Simulation summary

[r2SCAN+rVV10] B3 aluminum antimonide (100) covered by cubic sodium chloride (100): work of separation = 0.244 J/m², shortest nearest-neighbor distance across the interface = 2.46 Å, interface dipole = -2.11 eV
[r2SCAN+rVV10] P63/mmc NiSb(10-11) on P21/c ZrO2(111) (remark: this method failed a lab check: work of separation): work of separation = 1.07 J/m²
[r2SCAN+rVV10] hexagonal niobium nitride (10-10) covered by face-centered cubic gold(100): work of separation = 1.77 J/m², shortest nearest-neighbor distance across the interface = 2.22 Å, Φ(film) − Φ(substrate) = -0.503 eV
[r2SCAN+rVV10] orthorhombic scandium(III) selenide (001) covered by cubic sodium chloride (110): work of separation = 0.998 J/m², shortest nearest-neighbor distance across the interface = 2.66 Å, interface dipole = -1.34 eV